DFT results

We ran HSE06 hybrid DFT on the Mg_C–Be_C pair in cubic diamond (C) (charge 0, spin 1, about C3v symmetry, nucleus: Be with 6 C at 1.63 to 1.89 Å and 1 Mg at 1.90 Å, part of the defect, 3.47 Å from the atom with the most spin) and found that its ⁹Be hyperfine tensor principal value of least absolute size is 0.35 MHz, its ⁹Be hyperfine eigenvalue with the intermediate magnitude is 0.71 MHz and its largest-magnitude principal ⁹Be hyperfine value is 0.71 MHz.
We ran transition-state theory on RPBE with PBEsol's prefactor on a single Cr adatom at an A step (with a square microfacet) of Rh(111) (remark: the same calculation in r2SCAN+rVV10 missed its lab check on barriers) and found that its hopping rate per path for step descent at 25 °C is 240000 s⁻¹, its hopping rate per path for step descent at 100 °C is 6.5e+06 s⁻¹, its hopping rate per path for step descent at 250 °C is 2.9e+08 s⁻¹ and its hopping rate per path for step descent at 400 °C is 2.3e+09 s⁻¹.
We ran DD-r2SCAN on the Si_Hf–In_Hf pair in monoclinic HfO2 (energetically preferred configuration in each charge state) (remark: not checked against measurements) and found that its relaxation volume in charge state -1 with the Fermi level at the valence band maximum is 4.9 Å³, its charge-state -1 relaxation volume, Fermi level pinned to the conduction band edge is 3.6 Å³, its rate of change of the formation energy with equibiaxial tensile strain in (001), charge -1, Fermi level at the top of the valence band is 29 meV/% and its dE_f/dε (uniaxial stress ∥ [100], tensile ε > 0, q = -1, EF = E_VBM) is -115 meV/%.
We ran HSE06 on r2SCAN geometries on an O atom (bonded to 3 Ga; 2.76 Å from the defect) at interstitial H (charge -1; as H on metal; nearest metals Ga at 1.6 Å, Ga at 1.9 Å, Ga at 2.9 Å, Ga at 3.0 Å and Ga at 3.4 Å) in amorphous Ga2O3 (remark: such values missed their lab check; a learned potential made the glass; usually not the lowest form at this charge; includes a lasting rearrangement of the glass) and found that its C_Q(¹⁷O) is 3.91 MHz.
We ran RPBE on atomic N adsorbed on bare Re(0001) (coverage 0.95 per nm²) (remark: the same calculation in r2SCAN+rVV10 missed its lab check) and found that its adsorption energy (negative if bound) is -6.23 eV and its adsorption energy per half N2 molecule consumed, free N2 as reference is -1.17 eV.
We ran HSE06 hybrid DFT on Si on Hf's site next to interstitial H in HfSiO4 (I41/amd) (charge 0, spin 1/2, about C1 symmetry, nucleus: Hf with 8 O at 2.07 to 2.27 Å, 6.97 Å from the atom with the most spin) (remark: this charge is never the stable one; the isotropic part lacks core polarization) and found that its isotropic component of the ¹⁷⁷Hf hyperfine tensor is 1.96 MHz and its ¹⁷⁷Hf anisotropic hyperfine parameter b (A∥ = a + 2b) is 0.12 MHz.
When Hf_Si in β-SiC (neutral charge state) is calculated with r2SCAN + T-matrix (remark: not checked against measurements), the lowest resonant phonon-scattering frequency, sharp or broad, from the scattering phase shifts is 3.6 THz.
When the homogeneous gas-phase protolytic reaction between TaBr3Cl2 and HCl producing TaBr2Cl3 and HBr is calculated with r2SCAN-D4//ωB97X-D3(BJ) (remark: the same calculation in ωB97M-V missed its lab check on transition metals' reaction enthalpies), the molar reaction enthalpy ΔrH at T = 298 K is -3.2 kJ/mol.
When the gas-phase abstraction Ru(EtCp)(dmpd) + F → Ru(CH3C(CH2)CHC(CH2)CH2)(EtCp) + HF (dmpd: 2,4-dimethylpentadienyl) is calculated with transition-state theory with Eckart tunneling on PBE0-D3(BJ)//ωB97X-D3(BJ) (remark: not checked against measurements; in ωB97M-V at 300 °C it's limited by collisions, so only an upper bound; overstated, as the saddle lies below the reactants), the log10 rate constant (cm3 molecule-1 s-1, 100 °C, high-P limit) is -9.3, the log10 rate constant (cm3 molecule-1 s-1, 200 °C, high-P limit) is -9.2, the log10 rate constant (cm3 molecule-1 s-1, 300 °C, high-P limit) is -9.2 and the log10 rate constant (cm3 molecule-1 s-1, 400 °C, high-P limit) is -9.2.
We ran r2SCAN meta-GGA on an In atom (bonded to 5 O; 3.84 Å from the defect) at interstitial H (charge -1; as a hydroxyl; nearest metals Ga at 2.6 Å, In at 2.7 Å, In at 2.7 Å, In at 2.8 Å and Ga at 3.0 Å) in a-In-Ga-O (cation ratio In:Ga = 2:1) (remark: such values missed their lab check, which had only other elements; a learned potential made the glass; it may ionize in a larger cell; metals trap two of the electrons, and in HSE06 such forms are almost never as stable as charge +1) and found that its C_Q(¹¹⁵In) is -326 MHz and its quadrupolar asymmetry parameter ηQ is 0.55.
When a Zn atom (neighbours O at 1.94, 1.96 and 2.10 Å; H at 1.57 Å; nearest metal Zn at 2.82 Å; 1.57 Å from the defect) at an O vacancy with one H 4.1 Å away (charge -1; as H on metal; the missing O was bonded to 1 In and 3 Zn; the metals nearest to the vacant site are In at 1.4 Å, Zn at 1.8 Å, Zn at 2.1 Å, Zn at 2.7 Å and Zn at 3.3 Å) in amorphous In-Zn oxide (In:Zn = 1:3) is calculated with LAK ΔSCF on r2SCAN geometries (remark: not checked against measurements; a learned potential made the glass; it may ionize in a larger cell; metals trap two of the electrons, and in HSE06 such forms are almost never as stable as charge +1; without the cell's charged background, about 0.2 eV higher per unit of positive charge), the ΔEB(Zn 2p) with respect to the pristine-film Zn average is -0.12 eV.
When a Ga atom (with a share of the trapped electrons; neighbours O at 1.82, 1.87 and 1.99 Å; nearest metal In at 2.71 Å; 1.54 Å from the defect) at an O vacancy (charge 0; the missing O was bonded to 2 In and 1 Ga; nearest metals Ga at 1.5 Å, In at 1.7 Å, In at 2.5 Å, Ga at 2.8 Å and Zn at 3.1 Å) in amorphous indium gallium zinc oxide with an atomic ratio of In:Ga:Zn = 2:3:1 is calculated with HSE06 on r2SCAN geometries (remark: such values missed their lab check; a learned potential made the glass), the ⁷¹Ga quadrupole coupling constant (C_Q) is 22.6 MHz and the quadrupolar asymmetry parameter ηQ is 0.10.